DFT results

At the r²SCAN+rVV10 level, C6H8GdNO9S in P-1 shows a mean atomic spin moment of gadolinium including its induced spin density of 7 Bohr magnetons. According to r²SCAN+U, CaLaMnNbO6 in Pc has a mean atomic spin moment of manganese including its induced spin density of 5 Bohr magnetons. At the r²SCAN+U level, LiCrF4 in P2_1/c shows a mean atomic spin moment of chromium including its induced spin density of 3 Bohr magnetons. According to r²SCAN+U, MgCoF4 in I4_1md has a mean atomic spin moment of cobalt including its induced spin density of 3 Bohr magnetons.